DFT results

NiSi (nickel monosilicide) (space group Pnma, No. 62), suspended (010)-oriented film, 0.17 nm in thickness,, 1-atomic-layer slab, [001] transport direction, 300 K; PBEsol on rescaled r2SCAN geometries (remark: not checked against measurements; as cut, the layer is separate chains rather than a bonded sheet; partly reconstructed from the ideal cut); G_ball/W (ΔEF = -0.2 eV) 3.15 G₀/nm; G_ball/W (ΔEF = -0.1 eV) 2.76 G₀/nm; G_ball/W (ΔEF = +0.1 eV) 1.39 G₀/nm; G_ball/W (ΔEF = +0.2 eV) 0.949 G₀/nm